Computed values

crystal, space group, theory, remark, enthalpy of mixing ΔH_mix from the Pm-3m end members Ni3Al and Co3Al [meV/atom]
Co2NiAl, P4/mmm, DFT (LDA), doubtful: it includes the strain energy of another functional's geometry, 9.401